DFT results

1. NbSi5C6 (space group #156): DFT-PBE DOS within ~0.4 eV of E_F 0.201 states/eV per atom
2. Na2Cu2WO6 (space group #12): DFT-PBEsol (remark: doubtful) electron effective mass m* 5.34 m_0